Compound  Case  Method  Remark  Energy change on moving the solute from a substitutional site in bulk Cu to the most stable segregation site [eV]
Si at the fcc Cu Σ9 (114)[1-10] symmetric tilt GB  one solute per 1.08 nm² of boundary area  r²SCAN  this method missed its lab check  -0.12